At the rev-vdW-DF2 level, the band of the Si-O stretch of O bonded to Si and Zr (one mode per cell) at the reacting site before the step Zr-O-H* + HfCl4 → Zr-O-HfCl3* + HCl (earlier: ZrCl4 binds at O-H and loses Cl as HCl, then H2O replaces the grafted group's Cl with OH, releasing HCl (three times)) on α-cristobalite SiO<sub>2</sub>(101) slab bearing 4.9 single silanols (≡Si-OH) per square nanometer of surface (1.6 nm² surface cell) shows an average bond length for the stretching mode of 1.622 Å.
According to r2SCAN+rVV10, the band of the O-H stretch of hydrogen-bonded OH bonded to two Hf (one mode per cell) at the reacting site before the step O-H* + SiMe3(NMe2) → O-SiMe3* + HNMe2 on amorphous HfO2 with 6.7 OH per nm² (1.2 nm² cell) (remark: one small patch, and a learned potential made the glass) has an average bond length for the stretching mode of 0.978 Å, a Cartesian spring constant between the bonded atoms along the internuclear axis of 43.0 eV/Å² and a H-bond contact distance between H and O of 2.18 Å.
According to PBEsol, the band of the Si-H stretch of SiH bonded to three Si (2 modes per cell) at the reacting site after the step SnH4(g) → SnH3* + H* (at two bonded surface atoms (bare Si and bare Si)) on Si(110) covered with hydrogen except at the reacting site (1.3 nm² surface cell) (remark: the product may have lower forms) has an average bond length for the stretching mode of 1.508 Å.
At the r2SCAN+rVV10 level, the band of the C-H stretch of CH3 bonded to N (the 6th highest in wavenumber of 7 such; 4 modes per cell) at the reacting site after the step Ta(NMe2)5 → Ta(NMe2)4* + NMe2* on bare Ru(0001) surface (1.0 nm² surface cell) (remark: the product may have lower forms) shows an average bond length for the stretching mode of 1.111 Å and a Cartesian spring constant between the bonded atoms along the internuclear axis of 24.7 eV/Å².